First-principles data

crystal; system; theory; remark; quadrupole coupling C_Q of ⁶⁷Zn [MHz]
amorphous phase of InGaZnO₄ (270 K/ps quench); "Zn atom (bonded to 4 O; 3.00 Å from the defect) at an O vacancy holding two H (charge 0; as two H on metals; the missing O was bonded to 2 In and 1 Ga; nearest metals Ga at 1.8 Å, In at 2.3 Å, Zn at 2.8 Å, In at 2.9 Å and Zn at 3.5 Å)"; HSE06 on r2SCAN geometries; "such values missed their lab check; a learned potential made the glass; includes a lasting rearrangement of the glass"; -20.0